r²SCAN run on TaZrSiGe (space group Pmmm) (remark: doubtful: it includes the strain energy of another functional's geometry) finished: mixing energy relative to Zr₂SiGe and Ta₂SiGe in the Pmmm structure = 29.15 meV/atom